4H-silicon carbide, C self-interstitial (C$_\text{i}$), 4H polytype, charge 0, Cs symmetry, local vibrational mode: the 4th highest of 4, in a phonon gap by DFT (r2SCAN) (remark: the ground state's spin is unsure) → fraction of the mode's kinetic energy localized on the defect's C atom 0.17, modal kinetic energy fraction (one C at 1.36 Å from the defect C) 0.15, mode KE fraction on one Si at 1.77 Å from defect C (higher of 2 values) 0.13, lower of the kinetic energy distribution (KED) fractions for the 2 silicon atoms 1.77 Å from the defect's carbon 0.13, normalised kinetic energy distribution (KED) weight of the Si atom contributing more to the mode out of 2 nearby 0.10, fractional contribution of a nearby silicon atom to the kinetic energy of the mode (lesser of 2 such contributions) 0.09
CH$_3$C(O)CC(CH$_3$)O(a) → CH$_3$C(O)CC(CH$_2$)O(a) + H(a) on the Mo(110) facet by harmonic transition-state theory on r2SCAN+rVV10//rev-vdW-DF2 (remark: the same calculation in rev-vdW-DF2 missed its lab check on barriers) → log10 of the forward rate coefficient in s⁻¹ at 200 °C 7.1, log10 of the forward rate coefficient in s⁻¹ at 300 °C 8.0, log10 of the forward rate coefficient in s⁻¹ at 400 °C 8.6, 300 °C reverse rate constant per site at unit coverages, log10(k/s⁻¹) 4.8
Ce-substituted Pca2₁ Hf$_{0.5}$Zr$_{0.5}$O$_2$, 9.38% of cation sites, stress-free, one quasi-random Zr15Hf14Ce3O64 cell, lowest unconstrained path found for polarization reversal in 32 formula units by HSE06 on r2SCAN+rVV10 geometries (remark: the saddle is unconfirmed) → calculated band gap (at the transition state) 4.00 eV
unimolecular gas-phase decomposition of SiH$_2$(SH) to SiH$_2$ + SH by ωB97M-V//ωB97X-D3(BJ) (remark: not checked against measurements) → bond dissociation energy (BDE) at 0 K 2.75 eV
beta-silicon nitride, interstitial O complexed with interstitial O (O$_\text{i}$–O$_\text{i}$), charge -1, spin 1/2, about C1 symmetry, nucleus: N with 3 Si at 1.68 to 1.73 Å, 2.39 Å from the atom with the most spin by r2SCAN on HSE06 geometries (remark: in a test radical the isotropic part was over 25% off the all-electron value) → isotropic part of the nitrogen-14 hyperfine tensor 20.1 MHz, ¹⁴N anisotropic hyperfine constant b (A∥ = a + 2b) 3.98 MHz
amorphous WO$_3$ with 4.1 OH/nm² (model of the native oxide on W), reaction O-H* + MoO2Cl2 → O-MoO2Cl* + HCl at a full inhibitor layer of butanethiol (bound by BuSH + OH* → C4H9S* + H2O; 4.1 per nm²), less one molecule per cell,, 1.46 nm² cell by r2SCAN+rVV10 (remark: one patch of a glass that a learned potential made) → Bader partial charge on the reacting H atom in the transition-state structure 0.50 e, Bader partial charge on the reacting Mo atom in the transition-state structure 2.55 e, Bader partial charge on the reacting Cl atom in the transition-state structure -0.56 e
F-terminated α-quartz SiO$_2$(0001) (9.7 F/nm²), etch step (*O)2SiF2 + H2O(g) → (*O)SiF2(OH) + *OH (H2O breaking the Si-O back bond), 1.44 nm² cell by HSE06-D3(BJ)//r2SCAN+rVV10 (remark: not checked against measurements) → adsorption energy of the pre-reaction complex (negative if exothermic) -0.28 eV, reaction energy from separated reactants to product -0.11 eV
amorphous In-Ga-Zn oxide (In:Ga:Zn = 1:3:2), O atom (bonded to 1 In, 2 Ga and 1 Zn; 2.60 Å from the defect) at an O vacancy (charge +2; the missing O was bonded to 1 In, 1 Ga and 1 Zn; nearest metals Zn at 1.7 Å, Ga at 2.0 Å, In at 2.3 Å, Ga at 2.6 Å and Ga at 2.8 Å) by HSE06 on r2SCAN geometries (remark: such values missed their lab check; a learned potential made the glass) → ¹⁷O quadrupolar coupling constant C_Q 5.09 MHz
hydroxylated ($\bar{1}$11) surface of monoclinic HfO$_2$ with 2.3 terminal and 2.3 bridging OH groups per nm², surface O atom (bonded to 3 Hf, and to Hf of the adsorbate; 1.2 Å below the adsorbate-free surface's top heavy atom) beside the adsorbed product of the step O-Hf(NMe2)3* + O3 → O-Hf(NMe2)2(NMeCH2-OOOH)* (earlier: Hf(NMe2)4 binds at O-H and loses NMe2 as HNMe2), coverage 0.76 per nm² by HSE06 ΔSCF on r2SCAN+rVV10 geometries (remark: its lab check passed, but had no case like this; the product may have lower forms) → O 1s BE (vs. E$_{vac}$ of the adsorbate-free surface, one-point calibration to experiment) 535.03 eV, O 1s CLS relative to the substrate component -0.16 eV
amorphous InGaZnO$_4$ (a-InGaZnO$_4$), O atom (bonded to 1 In, 1 Ga and 1 Zn; to 2 In, 1 Ga and 1 Zn without the defect; 2.34 Å from the defect) at an O vacancy holding one H (charge +1; as H on metal; the missing O was bonded to 1 In, 1 Ga and 2 Zn; nearest metals Ga at 1.9 Å, In at 2.3 Å, Zn at 2.6 Å, Zn at 3.1 Å and In at 3.6 Å) by DFT (r2SCAN) (remark: not checked against measurements; a learned potential made the glass; includes a lasting rearrangement of the glass; without the cell's charged background, about 0.2 eV higher per unit of positive charge; with the core hole its sign may differ) → initial-state O 1s core-level binding energy shift relative to the O average in the defect-free film -0.43 eV, defect-induced initial-state shift in the O 1s binding energy of the same atom -0.30 eV
an isolated pair of neutral As and Hf atoms, lowest electronic state found, relative to the separate atoms by scalar-relativistic Hartree-Fock (remark: not checked against measurements; lacks spin-orbit coupling, which matters here) → pair interaction energy at an interatomic distance of 1 Å 187.3 eV, pair interaction energy at an interatomic distance of 1.1 Å 120.3 eV, pair interaction energy at an interatomic distance of 1.2 Å 78.28 eV, pair interaction energy at an interatomic distance of 1.3 Å 51.89 eV, pair interaction energy at an interatomic distance of 1.4 Å 34.50 eV, pair interaction energy at an interatomic distance of 1.5 Å 22.88 eV
an adlayer of NO on Si-terminated NiSi2(111), 1.15 nm² cell by rev-vdW-DF2 (remark: the surface itself rearranges; lies above a mixture of thinner and denser layers in rev-vdW-DF2) → φ (coverage 3.5 nm⁻²) 5.29 eV, adsorbate Bader charge, averaged over the adlayer, at 3.5 adsorbates/nm² -2.07 e, φ (coverage 5.2 nm⁻²) 5.51 eV, adsorbate Bader charge, averaged over the adlayer, at 5.2 adsorbates/nm² -2.14 e